When Bi substituting for Mo (site 1 of 2) in WMo3N4 in P-3m1 (16.7% Bi) is calculated with GGA-PBEsol, the density of states within about 0.4 eV of the Fermi level is 0.401 states/eV per atom.
When Na₂K₂H₃Cl in I4/mmm, No. 139 is calculated with GGA-PBE, the mean electron mass is 0.57 m_e.
We ran GGA-PBEsol on a neutral C-on-Si antisite in TiSiC2 in P63mc (32-atom cell, from the pure elements) and found that its defect formation energy is 4.69 eV.
We ran GGA-PBE on the (100) face of Ga₃PAs₂ in Imm2, No. 44 (7.9-Å-thick slab) and found that its electron affinity is 4.02 eV.
When the (010) face of MgCdZn₂O₄ in Cm, No. 8 (5.0-Å-thick slab) is calculated with HSE06@PBE, the computed band gap is 3.12 eV.
When SiSSe in P3m1, No. 156 is calculated with HSE06@PBE, the computed band gap is 1.38 eV.
We ran GGA-PBEsol on D019 WIr₃ in P6₃/mmc, No. 194 and found that its energy of formation is -0.36 eV/atom.
We ran r²SCAN on ordered ZnS₀.₆₂₅Se₀.₃₇₅ in P3m1, No. 156 and found that its lattice constant a is 3.881 Å and its lattice constant c is 25.44 Å.
We ran WC on Na₄SnS₄ in P4̄2₁c, No. 114 (remark: doubtful: it includes the strain energy of another functional's geometry) and found that its energy of formation is -1.03 eV/atom.
We ran GGA-PBEsol on the (001) face of Fe₂Co₃ in C2/m, No. 12 (7.9-Å-thick slab) and found that its work function is 4.38 eV.
We ran PBE+D3(BJ) on HfZrBr₆Cl₂ in P1, No. 1 and found that its density is 4.370 g/cm³, its mean distance to the nearest neighbour is 2.497 Å, its lattice constant a is 6.448 Å, its lattice constant b is 6.609 Å, its lattice constant c is 7.707 Å and its mean distance from Cl to its nearest neighbour is 2.416 Å.
We ran GGA-PBEsol on a neutral O interstitial in Ti2AlN in P63/mmc (32-atom cell, from the pure elements) and found that its defect formation energy is -3.25 eV.
We ran B3LYP on ScIn₂Al₃N₆ in P31m, No. 157 and found that its computed band gap is 3.82 eV.
We ran GGA-PBEsol on the point defect Ga(Al) (next to 8 Al, 1 Nb and 3 Ti) in TiNbAl₆ in C2/m, No. 12 (1 out of 18) and found that its density of states within about 0.4 eV of the Fermi level is 0.317 states/eV per atom.
When the (001) face of body-centered cubic Au (5.0-Å-thick slab) is calculated with r²SCAN, the computed band gap is 0.00 eV. When bulk Au (phase not stated) is measured, the band gap is 0 eV (a metal, no gap).
When the point defect C(N) (site 1 of 8) in ordered Ge₀.₅Si₂.₅N₄ in Pm, No. 6 (6.25% C substitution) is calculated with mBJ (remark: doubtful), the computed widest gap near the Fermi level is 2.346 eV.
We ran PET-OMat-S (machine-learned potential) on InGa₂Al₃AsP₅ in Cm, No. 8 and found that its volume is 22.2 Å³/atom.
We ran DFT-LDA on the point defect Ga(Pt) (site 1 of 3) in Pt₃PdSi₄ in Pmc2₁, No. 26 (16.7% Ga substitution) and found that its density of states within about 0.4 eV of the Fermi level is 0.317 states/eV per atom.
We ran optB86b-vdW on Zn substituting for Sb (site 5 of 5) in BiSb5Se3Te6 in P1 (1 in 10) and found that its computed widest gap near the Fermi level is 0.294 eV and its computed gap between filled and empty levels is 0.000 eV.
We ran r²SCAN on the neutral point defect V(O) (4-fold site) in InMnO₃ in P6₃/mmc, No. 194 (periodic cell with 30 atoms) (remark: not the ground state) and found that its density of states within about 0.4 eV of the Fermi level is 0.110 states/eV per atom, its spin polarisation near the Fermi level is 97.92 %, its net spin moment of the cell is 24 μB and its largest spin moment on one atom is 4.060 μB.
When the (100) face of ordered GaP₀.₄As₀.₆ in Imm2, No. 44 (5.9-Å-thick slab) is calculated with r²SCAN, the ionization energy is 5.41 eV.
We ran PBE+D3(BJ) on the point defect As(S) (next to 1 Cu and 3 Ga) in CuGaS₂ in Pmn2₁, No. 31 (1 out of 16) and found that its lattice constant a is 3.747 Å, its lattice constant b is 7.512 Å, its lattice constant c is 5.345 Å, its mean distance from the doped site to its 4 nearest neighbours is 2.381 Å and its change in volume per atom is 0.762 %.
When Zn₂InGaAl₂O₈ in C2/m, No. 12 is calculated with DFT-LDA, the volume is 10.2 Å³/atom.
We ran GLLB-SC on the (10-10) surface of wurtzite ZnS in P63mc (9.8 Å film) and found that its computed smallest direct gap is 4.059 eV. Experiment gives bulk ZnS (2H, P63mc) a band gap of 3.91 eV (2 K, gap at Gamma).